Simulation summary

MgLi₂GeS₄ (I4̄2m) was studied in hybrid DFT (HSE06), where its calculated direct gap E_g,dir equals 3.868 eV.
In₂AlP₂As (Cm) was studied in DFT (PBEsol), where its effective mass of electrons equals 0.08 m0.
HgCd2SSe2 (Cm) was studied in DFT (r2SCAN), where its isotropic aggregate V_S equals 1.577 km/s and its θ_D^el equals 174.7 K.
Within DFT (PBEsol), Co3SiGe2 (P-3m1) is found to have a mean atomic volume of 11.5 Å³ per atom.
Within TPSS, MnVB₆ (Cm) (remark: doubtful: it includes the strain energy of another functional's geometry) is found to have a formation energy from the elements of -0.37 eV/atom.
A 2D sheet of Ge₂SeTe (uniaxially strained by +3% along a shortest lattice vector, transverse dimensions unchanged) was studied in DFT (LDA) (remark: doubtful), where its directionally averaged hole effective mass (harmonic mean) equals 0.177 m0.
Within HSE06+BSE, Ca₂CdO₃ (Immm) (constrained to the Ca₂MgO₃ lattice) is found to have a n(589 nm) with excitonic effects of 2.144.
Within DFT (LDA), alpha-O (C2/m) (-4.5% biaxial strain in the (100) plane) is found to have a mean atomic volume of 14.4 Å³ per atom.
Within DFT (PBEsol), Y₆FeBi₂ (P6̄2m) is found to have a mean atomic volume of 26.8 Å³ per atom.
Within HSE06+D3, face-centered cubic Rn is found to have a calculated density of 4.776 g/cm³, an average nearest-neighbor distance ⟨d_NN⟩ of 4.779 Å, a lattice parameter a of 6.759 Å and a mean bond length between the Rn site and its 12 nearest neighbours of 4.779 Å.
Within HSE06+D3(BJ), C₁₈H₁₂ClN₃O₃ (P1̄) (under 2 GPa pressure) (remark: doubtful: the cell isn't fully relaxed) is found to have a lowest zone-center optical phonon frequency (negative if imaginary) of 25.42 cm^-1.
Within OFR2, Ni₄SnSb (P4mm) is found to have a calculated band-gap energy of 0.00 eV.
La4SiSbS2 (Imma) was studied in SevenNet-0 (machine-learned potential), where its compression modulus equals 65 GPa.
Within rMS-RPBEl, CaScSb2 (I4/mmm) (+1.2% biaxial strain in the (001) plane) is found to have an electronic DOS in a window of about ±0.2 eV centered on the Fermi energy of 0.683 states/eV per atom.
Zn₃HgSe₄ (Pmm2) was studied in SevenNet-l3i5 (machine-learned potential) (remark: without LO-TO splitting), where its highest phonon wavenumber at q = 0 (without LO–TO splitting) equals 201 cm^-1.
Sc2Pt6B (Fm-3m) was studied in v2-sregTM (remark: doubtful: the average over energy may be far from the value at the Fermi level itself, and can even change the other way), where its electronic DOS in a window of about ±0.2 eV centered on the Fermi energy equals 0.698 states/eV per atom.
Within PET-OMAD-S (machine-learned potential), MoW₅Ir₄Ni₂ (Cm) (+2.4% equibiaxial strain in (001)) is found to have a mean atomic volume of 14.6 Å³ per atom.
Within rev-vdW-DF2, skippenite (Bi₂Se₂Te) (+4.5% (112̄0) biaxial strain, out-of-plane dimension fixed) is found to have an effective mass of electrons of 0.13 m0.
Within r²SCAN+D3(BJ), C₃H₇NO₂Se (P2₁2₁2₁) is found to have a mean atomic volume of 9.6 Å³ per atom.
Within DFT (PBEsol), Lu2Si2O7 (Fd-3m) (on the lattice of Sc2Si2O7) is found to have a directionally averaged hole effective mass (harmonic mean) of 1.298 m0.
Mn2Rh3Sb (P-3m1) (+1.5% biaxial strain in the (0001) plane) was studied in DFT (r2SCAN), where its electronic DOS in a window of about ±0.2 eV centered on the Fermi energy equals 0.284 states/eV per atom, its spin polarisation of the electronic states near the Fermi level equals 79.08 %, its largest local magnetic moment (spin contribution) equals 4.043 μB, its total energy per atom referenced to zero strain equals 7.017 meV/atom and its average in-plane normal stress (+ tensile, − compressive) equals 4.967 GPa.
Within DFT (LDA), La2NiSb (Pnma) (+2% uniaxial strain along [001]) is found to have a calculated band-gap energy of 0.00 eV.
Within HSE03, LiCu₃ZrTe₄ (P4̄3m) is found to have a lowest photon energy hν with α ≥ 10 μm⁻¹ of 2.679 eV, a R(589 nm) of 27.48 %, an optical constant n at 589 nm of 3.204, an extinction coefficient k at 589 nm of 0.000, an optical constant n at 193 nm of 1.792 and an extinction coefficient k at 193 nm of 1.382.
Within optB88-vdW, HfZrTi2V2Ru2 (P-4m2) is found to have an electronic DOS in a window of about ±0.4 eV centered on the Fermi energy of 1.058 states/eV per atom and a largest local magnetic moment (spin contribution) of 1.682 μB.